Compound & Symmetry & Case & Method & Result \\
\hline
alpha-Al2O3 & - & Zn interstitial defect (Zn_i), charge +2 & HSE & separation between the zinc atom and each of its 6 nearest oxygen atoms 1.99 Å; Zn–O stretching force constant for the 6 nearest O neighbors 6.7 eV/Å²; separation between the zinc atom and each of its 2 nearest aluminum atoms 2.27 Å; Zn–Al stretching force constant for the 2 nearest Al neighbors 10.3 eV/Å² \\
bixbyite In2O3 & Ia-3 & interstitial Zn, charge +2 & HSE & separation between the zinc atom and each of its 3 nearest oxygen atoms 2.09 Å; Zn–O stretching force constant for the 3 nearest O neighbors 2.4 eV/Å²; 4th to 6th shortest Zn–O interatomic distance 2.31 Å; radial spring constant between zinc and the 4th to 6th closest oxygen atoms -0.9 eV/Å²; d_NN(Zn–In) 2.59 Å; radial force constant of the shortest Zn–In pair 6.3 eV/Å² \\